crystal, system, theory, remark, result
normal-density amorphous SiO2 generated by bond switching, "reaction Si-O + HCl → Si-Cl + H-O of one molecule with one Si-O bond, pre-reaction complex at a representative 1.62 Å Si–O bond, attacked Si coordinated by 4 O, leaving O by 2 Si at 127° to that bond", r²SCAN+rVV10, the glass is a bond-switching model, Bader charge on Si at the site of attack 3.26 e; Bader effective charge of the departing O atom -1.63 e; atoms-in-molecules (AIM) net charge of the molecule's chlorine -0.39 e; Bader effective charge of the H atom that undergoes transfer 0.37 e
amorphous La2Si2O7, "reaction Si-O + HCl → Si-Cl + H-O of one molecule with one Si-O bond, at one 1.6 Å bond picked for a low transition state, with the attacked Si bonded to 4 O, and the leaving O to 1 Si and 2 La at angles of 95° and 116° to the bond, in the product", r²SCAN+rVV10, a learned potential made the glass; other bonds change too; the molecule falls apart with no barrier; the attacked bond doesn't fully break, Bader charge on Si at the site of attack 3.18 e; Bader effective charge of the departing O atom -1.47 e; atoms-in-molecules (AIM) net charge of the molecule's chlorine -0.74 e; Bader effective charge of the H atom that undergoes transfer 0.65 e
"hydrogenated amorphous silicon carbonitride (a-SiCN:H, 21 at.% H, Si46N32C26H28 cell)", "reaction Si-H + HBr → Si-Br + H2 of one molecule with one Si-H bond, at one 1.5 Å bond picked as typical, with the attacked Si bonded to H at 1.50, C at 1.78, C at 1.82 and C at 1.97 Å, and the leaving H to 1 Si, with the molecule beside it, before it reacts", r²SCAN+rVV10, the glass is a bond-switching model, Bader charge on Si at the site of attack 2.76 e; Bader effective charge of the departing H atom -0.67 e; atoms-in-molecules (AIM) net charge of the molecule's bromine -0.28 e; Bader effective charge of the H atom that undergoes transfer 0.24 e
amorphous-phase Al2SiO5, "reaction Si-O + H2 → Si-H + H-O of one molecule with one Si-O bond, reacting bond Si–O, d = 1.57 Å, one site picked for a low TS, attacked Si: 4 O neighbours, leaving O: 1 Si, 1 Al neighbours at 147° to the bond, initial state with the molecule next to it", r²SCAN+rVV10, a learned potential made the glass, Bader charge on Si at the site of attack 3.24 e; Bader effective charge of the departing O atom -1.62 e; AIM charge on the attacking hydrogen atom from the reactant molecule -0.05 e; Bader effective charge of the H atom that undergoes transfer 0.04 e
amorphous-phase Y2Si2O7, "reaction Si-O + NH3 → Si-NH2 + H-O of one molecule with one Si-O bond, pre-reaction complex at a representative 1.67 Å Si–O bond, attacked Si coordinated by 4 O, leaving O by 2 Si at 123° to that bond", r²SCAN+rVV10, a learned potential made the glass; other bonds change too, Bader charge on Si at the site of attack 3.22 e; Bader effective charge of the departing O atom -1.64 e; atoms-in-molecules (AIM) net charge of the molecule's nitrogen -1.44 e; Bader effective charge of the H atom that undergoes transfer 0.45 e
amorphous silicon oxycarbide with 9% C and no H (modelled as Si42C10O64), "reaction Si-O + HBr → Si-Br + H-O of one molecule with one Si-O bond, at one 1.66 Å bond picked as typical, with the attacked Si bonded to 3 O and 1 C, and the leaving O to 2 Si at an angle of 129° to the bond, before the molecule comes", r²SCAN+rVV10, the glass is a bond-switching model, Bader charge on Si at the site of attack 3.14 e; Bader effective charge of the departing O atom -1.63 e
"amorphous SiOCN (hydrogen content 11 at.%, cell composition Si40O40N18C10H14)", "reaction Si-N + H2S → Si-SH + H-N of one molecule with one Si-N bond, at one 1.74 Å bond picked as typical, with the attacked Si bonded to 3 O and 1 N, and the leaving N to 1 H and 2 Si at angles of 107° and 139° to the bond, at the transition state", r²SCAN+rVV10, the glass is a bond-switching model; the attacked bond doesn't fully break, Bader charge on Si at the site of attack 3.16 e; Bader effective charge of the departing N atom -1.77 e; atoms-in-molecules (AIM) net charge of the molecule's sulfur -0.39 e; Bader effective charge of the H atom that undergoes transfer 0.35 e
amorphous SiOₓ with x = 1.75 (modelled as Si40O70), "reaction Si-O + HBr → Si-Br + H-O of one molecule with one Si-O bond, at one 1.63 Å bond picked as typical, with the attacked Si bonded to 3 O and 1 Si, and the leaving O to 2 Si at an angle of 147° to the bond, in the product", r²SCAN+rVV10, the glass is a bond-switching model; the attacked bond doesn't fully break, Bader charge on Si at the site of attack 2.33 e; Bader effective charge of the departing O atom -1.55 e; atoms-in-molecules (AIM) net charge of the molecule's bromine -0.67 e; Bader effective charge of the H atom that undergoes transfer 0.68 e
silicon-rich hydrogenated amorphous silicon nitride (SiN:H) with 13% H (modelled as Si52N56H16), "reaction Si-Si + HCl → Si-Cl + H-Si of one molecule with one Si-Si bond, at one 2.43 Å bond picked for a low transition state, with the attacked Si bonded to 3 N and 1 Si, and the leaving Si to 1 H, 2 N and 1 Si at angles of 106°, 110° and 117° to the bond, at the transition state", r²SCAN+rVV10, the glass is a bond-switching model; the highest of 2 saddles; the attacked bond doesn't fully break; a higher saddle may lie on the way, Bader charge on Si at the site of attack 2.64 e; Bader effective charge of the departing Si atom 2.63 e; atoms-in-molecules (AIM) net charge of the molecule's chlorine -0.60 e; Bader effective charge of the H atom that undergoes transfer -0.33 e
organosilicate glass (SiCOH) with CH3/Si = 1 (Si22C22O33H66 model), "reaction Si-O + H2S → Si-SH + H-O of one molecule with one Si-O bond, at one 1.65 Å bond picked for a low product, with the attacked Si bonded to 3 O and 1 C, and the leaving O to 2 Si at an angle of 128° to the bond, with the molecule beside it, before it reacts", r²SCAN+rVV10, the glass is a bond-switching model, Bader charge on Si at the site of attack 3.14 e; Bader effective charge of the departing O atom -1.64 e; atoms-in-molecules (AIM) net charge of the molecule's sulfur 0.06 e; Bader effective charge of the H atom that undergoes transfer -0.03 e
amorphous hydrogenated silicon carbide (a-SiC:H) containing 42 at.% hydrogen (Si40C44H60 model), "reaction Si-Si + H2S → Si-SH + H-Si of one molecule with one Si-Si bond, at one 2.39 Å bond picked as typical, with the attacked Si bonded to 1 H, 2 C and 1 Si, and the leaving Si to 2 C and 2 Si at angles of 95°, 115° and 130° to the bond, at the transition state", r²SCAN+rVV10, the glass is a bond-switching model; other bonds change too, Bader charge on Si at the site of attack 2.57 e; Bader effective charge of the departing Si atom 1.57 e; atoms-in-molecules (AIM) net charge of the molecule's sulfur -0.34 e; Bader effective charge of the H atom that undergoes transfer -0.55 e
amorphous-phase MgSiO3, "reaction Si-O + HCl → Si-Cl + H-O of one molecule with one Si-O bond, at one 1.62 Å bond picked for a low product, with the attacked Si bonded to 4 O, and the leaving O to 1 Si and 2 Mg at angles of 93° and 145° to the bond, in the product", r²SCAN+rVV10, a learned potential made the glass; other bonds change too; the molecule splits at another bond first, Bader charge on Si at the site of attack 3.17 e; Bader effective charge of the departing O atom -1.47 e; atoms-in-molecules (AIM) net charge of the molecule's chlorine -0.79 e; Bader effective charge of the H atom that undergoes transfer 0.64 e
amorphous-phase Si4O5N2, "reaction Si-O + HCl → Si-Cl + H-O of one molecule with one Si-O bond, at one 1.63 Å bond picked for a low transition state, with the attacked Si bonded to 3 O and 1 N, and the leaving O to 2 Si at an angle of 131° to the bond, before the molecule comes", r²SCAN+rVV10, a learned potential made the glass, Bader charge on Si at the site of attack 3.22 e; Bader effective charge of the departing O atom -1.63 e
fluorosilicate glass (SiOF) with 7% F (modelled as Si36F8O68), "reaction Si-F + H2S → Si-SH + HF of one molecule with one Si-F bond, at one 1.58 Å bond picked as typical, with the attacked Si bonded to F at 1.58, O at 1.60, O at 1.62 and O at 1.62 Å, and the leaving F to 1 Si, before the molecule comes", r²SCAN+rVV10, the glass is a bond-switching model, Bader charge on Si at the site of attack 3.28 e; Bader effective charge of the departing F atom -0.84 e
organosilicate glass (SiCOH) with 25% of its bridges as Si-CH2-Si (Si32C16O48H32 model), "reaction Si-C + CH3OH → Si-OCH3 + H-C of one molecule with one Si-C bond, molecule in place ahead of cleavage of one typical 1.85 Å bond, between the attacked Si center with 2 O and 2 C ligands and a leaving C connected to 2 H and 2 Si at 109, 109 and 110 degrees to that bond", r²SCAN+rVV10, the glass is a bond-switching model, Bader charge on Si at the site of attack 3.02 e; Bader effective charge of the departing C atom -1.49 e; atoms-in-molecules (AIM) net charge of the molecule's oxygen -1.19 e; Bader effective charge of the H atom that undergoes transfer 0.63 e
amorphous-phase ZrSiO4, "reaction Si-O + NH3 → Si-NH2 + H-O of one molecule with one Si-O bond, typical 1.64 Å Si–O bond, attacked Si bonded to 4 O, leaving O to 1 Si and 2 Zr at angles 113°, 132° to the bond, without the molecule", r²SCAN+rVV10, a learned potential made the glass, Bader charge on Si at the site of attack 3.22 e; Bader effective charge of the departing O atom -1.52 e